Computed values

amorphous In-Ga-Zn oxide (In:Ga:Zn = 1:4:1), nearest metal to an H on metal at an O vacancy holding two H (charge +2) by HSE06 ΔSCF on r2SCAN geometries (remark: not checked against measurements; a learned potential made the glass; without the cell's charged background, about 0.2 eV higher per unit of positive charge; some sites include a lasting rearrangement of the glass) → mean Ga 2p core-level binding-energy shift over 7 Ga sites (relative to the Ga mean in the defect-free film) 0.10 eV, Ga 2p binding energy minus its mean value in the defect-free film (minimum over 7 Ga sites) -0.34 eV, highest gallium 2p binding-energy shift among the 7 sites occupied by gallium, with that element's mean in the defect-free film taken as zero 0.49 eV
amorphous phase of In-Ga-Zn-O with 10:1:1 cation stoichiometry, Ga atom (neighbours O at 1.85, 1.85, 2.03 and 2.13 Å; H at 1.64 Å; nearest metal In at 3.03 Å; 1.64 Å from the defect) at an O vacancy holding one H (charge +1; as H on metal; the missing O was bonded to 3 In and 1 Ga; nearest metals Ga at 1.8 Å, In at 2.2 Å, In at 2.5 Å, In at 2.8 Å and In at 3.6 Å) by HSE06 ΔSCF on r2SCAN geometries (remark: not checked against measurements; a learned potential made the glass; the structure isn't a minimum in HSE06; without the cell's charged background, about 0.2 eV higher per unit of positive charge) → ΔBE(Ga 2p) relative to the Ga mean in the defect-free film 0.09 eV
amorphous In-Ga-O with In:Ga = 1:5, Ga atom (neighbours O at 1.82, 1.82, 1.87 and 1.87 Å; nearest metal Ga at 2.88 Å; 3.35 Å from the defect) at interstitial H (charge +1; as a hydroxyl; nearest metals Ga at 2.5 Å, Ga at 2.6 Å, In at 2.7 Å, Ga at 3.2 Å and Ga at 3.4 Å) by HSE06 ΔSCF on r2SCAN geometries (remark: not checked against measurements; a learned potential made the glass; includes a lasting rearrangement of the glass; without the cell's charged background, about 0.2 eV higher per unit of positive charge) → ΔBE(Ga 2p) relative to the Ga mean in the defect-free film 0.20 eV
amorphous Al2O3 on an amorphous InGaZn4O7 substrate, Ga atom (bonded to 3 O at 1.88 to 2.06 Å and 1 Zn at 2.38 Å; 1.7 Å from the defect's centre; 2.2 Å into the amorphous InGaZn4O7 from the interface) at an O vacancy (charge 0; 1.0 Å into the amorphous InGaZn4O7 from the interface) in a stack by HSE06 ΔSCF (remark: atoms' shifts narrowly missed their lab check; one small model of the interface; includes a wider rearrangement of the stack; atoms move off their sites) → Ga 2p binding energy shift with respect to the same atom without the defect -0.77 eV
amorphous Ga2O3, Ga atom (with a share of the trapped electrons; neighbours O at 1.80, 1.83, 1.85 and 1.88 Å; nearest metal Ga at 2.90 Å; 2.29 Å from the defect) at an O vacancy (charge 0; the missing O was bonded to 4 Ga; nearest metals Ga at 2.0 Å, Ga at 2.1 Å, Ga at 2.3 Å, Ga at 2.3 Å and Ga at 3.1 Å) by LAK ΔSCF on r2SCAN geometries (remark: not checked against measurements; a learned potential made the glass) → ΔBE(Ga 2p) relative to the Ga mean in the defect-free film 0.23 eV
amorphous In-Ga-Zn oxide (In:Ga:Zn = 3:1:1), Ga atom (neighbours O at 1.91, 1.96, 1.97, 1.98 and 2.18 Å; H at 1.76 Å; nearest metal Zn at 2.91 Å; 1.76 Å from the defect) at interstitial H (charge -1; as H on metal; nearest metals Ga at 1.8 Å, In at 1.9 Å, Zn at 3.0 Å, In at 3.4 Å and In at 3.4 Å) by HSE06 ΔSCF on r2SCAN geometries (remark: not checked against measurements; a learned potential made the glass; usually not the lowest form at this charge; without the cell's charged background, about 0.2 eV higher per unit of positive charge) → ΔBE(Ga 2p) relative to the Ga mean in the defect-free film -0.22 eV
Al2O3-covered GaN(0001), Ga atom (bonded to 1 O at 1.85 Å and 2 N at 1.90 to 1.91 Å; 2.3 Å from the defect's centre; 0.6 Å into the GaN from the interface at the Ga face (0001) of GaN) at an N vacancy with added F (charge +2; 1.3 Å into the GaN from the interface at the Ga face (0001) of GaN) in a stack by r2SCAN ΔSCF on HSE06 geometries (remark: atoms' shifts narrowly missed their lab check; one small model of the interface; the glass has partly ordered) → Ga 2p binding energy shift with respect to the same atom without the defect 1.56 eV
wurtzite GaN (P63mc), interstitial Pt, charge +4, atom: Ga with 4 N at 1.82 to 2.19 Å, 1 Pt at 2.45 Å and 1 Ga at 2.61 Å, 2.5 Å from the defect by HSE06 ΔSCF on r2SCAN geometries (remark: such values missed their lab check, which had only other elements) → ΔBE(Ga 2p) vs. defect-free bulk 2.61 eV